At the rev-vdW-DF2 level, CH3C(CH3)CH3(ads) on Ru(0001) shows a smallest bond length between C of the adsorbate and Ru of the surface of 2.17 Å and a longest C–C bond in the adsorbed species of 1.53 Å.